DFT results

[r²SCAN] CrIr [Cmmm]: ρλ product along the least favorable axis = 24.8 ×10⁻¹⁶ Ω m²
[r2SCAN+rVV10] hexagonal TaNbS4 [P-6m2]: avg. Bader charge (Ta) = 1.87 e, avg. Bader charge (Nb) = 1.73 e, avg. Bader charge (S) = -0.90 e